compound  symmetry  method  result
barium titanium telluride BaTiTe3  P6_3/mmc, No. 194  r2SCAN+rVV10  electrons per atom (filled shells, Ba 5p) 6.0; band centre from the Fermi level (filled shells, Ba 5p) -14.09 eV; electrons per atom (filled shells, Ti 3d) 2.8; band centre from the Fermi level (filled shells, Ti 3d) -2.37 eV; electrons per atom (filled shells, Te 5s) 1.9; band centre from the Fermi level (filled shells, Te 5s) -10.95 eV
C16H13ClN2O3  Cc, No. 9  r2SCAN+rVV10 shifted to the HSE06 gap  onset of direct absorption at 1 per μm 3.34 eV; theoretical onset above band gap 0.14 eV; onset of direct absorption at 10 per μm 3.35 eV; direct absorption at 589 nm 0.00 per μm; efficiency of an ideal solar cell 0.5 μm thick by direct absorption 1.9 %
SiTe2Zr4  I4/mcm, No. 140  r2SCAN  absorption of a small sphere in water (400 to 700 nm) 16 μm²/μm³; absorption of a small sphere in water (700 to 1350 nm) 4.9 μm²/μm³
AsCl2Ir  P3m1, No. 156  r2SCAN+rVV10  volume 22 Å³/atom